DFT results

## tetragonal GdCo$_4$B$_4$ [#137]
r2SCAN meta-GGA results
site moments (Gd): 6.96 μB
site moments (Co): 0.68 μB

## Ba3LaSe4 [Cmmm]
r2SCAN+rVV10 results
bulk modulus: 48 GPa

## SrCaCoF7 [Pnma]
r2SCAN+U shifted to the HSE06 gap results
onset of direct absorption at 1 per μm: 4.49 eV
theoretical onset above band gap: 0.15 eV
onset of direct absorption at 10 per μm: 5.19 eV
direct absorption at 589 nm: 0.00 per μm
efficiency of an ideal solar cell 0.5 μm thick by direct absorption: 0.0 %

## monoclinic BiMnO(PO$_4$) [#14]
r2SCAN+U results
sizes of spin moments (with spin-orbit coupling, Mn): 4.20 μB

## tetragonal ZnIrNbO$_6$ [#102]
r2SCAN meta-GGA results
volume: 11.1 Å³/atom

## CdAl2SeS3 [P1]
r2SCAN shifted to the HSE06 gap results
refractive index at long wavelengths: 2.21
electronic permittivity: 4.90
refractive index at 589 nm: 2.30
birefringence at long wavelengths: 0.033
birefringence at 589 nm: 0.038
Abbe number: 19

## rhombohedral SrNi$_2$TeO$_6$ [#146]
HSE06 hybrid DFT results
sizes of the largest moments within atomic spheres (Ni): 1.72 μB

## monoclinic Ba$_2$YCu$_5$S$_6$ [#12]
r2SCAN + SOC results
r2SCAN gap with the coupling: 1.09 eV

## NbPt2V [Cmmm]
r2SCAN meta-GGA results
states at the Fermi level per eV per atom of its element (Nb 4d): 0.81
states at the Fermi level per eV per atom of its element (V 3d): 0.93
states at the Fermi level per eV per atom of its element (Pt 5d): 0.21

## W3MoTe2Se6 [P3m1]
r2SCAN+rVV10 shifted to the HSE06 gap results
theoretical onset above band gap: 0.57 eV
onset of direct absorption at 10 per μm: 1.81 eV
direct absorption at 589 nm: 14 per μm
efficiency of an ideal solar cell 0.5 μm thick by direct absorption: 17.5 %

## rhombohedral NaIn$_2$AcBr$_6$ [#146]
r2SCAN+rVV10 results
nearest neighbours (Na–Br): 2.91 Å
nearest neighbours (Ac–Br): 3.01 Å
nearest neighbours (In–Br): 3.27 Å

## monoclinic La$_3$Al$_2$Sn$_4$ [#12]
r2SCAN meta-GGA results
field gradient Vzz (Al): -0.31 ×10²¹ V/m²
field gradient's asymmetry (Al): 0.77
quadrupole coupling size (Al): 1.09 MHz
highest NQR line (Al): 0.299 MHz